Computed values

DFT-HSE06 run on AgSb2F12 (P-1) finished: magnitude of the largest Ag magnetic moment within atomic spheres = 0.67 Bohr magnetons
DFT-r2SCAN run on MgIn4Ga (C2/m) finished: cell volume per atom = 23.7 Å³ per atom
r²SCAN shifted to the HSE06 gap run on Li6Si2O7 (P-421m) finished: energy at which direct absorption first reaches 1 per micrometre = 7.24 eV, calculated offset of the absorption onset above the band gap = 0.52 eV, energy at which direct absorption first reaches 10 per micrometre = 7.95 eV, linear absorption coefficient (direct transitions, 589 nm) = 0.00 per μm, ideal solar conversion efficiency of a 0.5 micron thick PV cell without phonon-assisted absorption = 0.0 %
DFT-r2SCAN run on KBa4Ti5O14F (P4/mmm) finished: E_hull = 27 meV atom⁻¹, energy of cohesion = 6.26 eV atom⁻¹, calculated density = 5.62 g cm⁻³
r²SCAN+rVV10 run on La4GaTeSe2 (P2/m) finished: cell volume per atom = 30.4 Å³ per atom
DFT-r2SCAN run on stannite Cu2CdGeSe4 (I-42m) finished: electron eff. mass (ab plane) = 0.055 m₀, electron effective mass along the c axis = 0.044 m₀
DFT-r2SCAN run on Ca3Pt4Ga2 (C2/m) finished: Ga-site V_zz = 10.7 ×10²¹ V/m², asymmetry parameter of the electric field gradient at Ga = 0.31, absolute value of eQV_zz/h at the gallium nucleus = 44.4 MHz, highest NQR transition frequency for Ga = 22.6 MHz
r²SCAN+rVV10 run on Y8Si3PTe4 (R-3m) finished: L* = 66, a* coordinate in CIELAB color space = 2, CIE 1976 b* coordinate = 4, C* (CIELAB color) = 4
r²SCAN+U run on ThV2O6 (C2/m) finished: formation enthalpy = -3.05 eV atom⁻¹
r²SCAN+U run on CrTiF6 (C2/m) finished: calculated density = 3.37 g cm⁻³
r²SCAN+rVV10 run on UHSeBr (R3m) finished: calculated electronic band gap = 0.15 eV
r²SCAN+U run on Y2Fe2O7 (Fd-3m) finished: elastic constant C11 = 314 GPa, elastic constant C12 = 124 GPa, elastic constant C44 = 58.2 GPa
r²SCAN+U run on Ca2PbNpO6 (R3) finished: cell volume per atom = 15.6 Å³ per atom
DFT-r2SCAN run on Zr3Cu2Ga4 (C2/m) finished: closest Cu–Ga contact distance = 2.37 angstrom, closest Zr–Ga contact distance = 2.86 angstrom
r²SCAN+rVV10 run on BaCu2Te2Se6 (P-1) finished: conduction-band effective mass at 19° from [11−1] = 0.23 m₀, conduction-band effective mass at 2° from [011] = 0.65 m₀, conduction-band effective mass at 22° from [1−11] = 3.9 m₀
DFT-r2SCAN run on CaY2Ag3In3 (Amm2) finished: bare Drude plasma energy = 3.69 eV, minimum Drude plasma frequency over polarization directions = 2.67 eV, lowest plasmon energy = 11.03 eV, Q_LSP (−ε′/ε″) at 633 nm = 0.23, solar-weighted absorptance of an optically thick sample = 41 %, light transmittance τ_v of a 10 nm layer = 28 %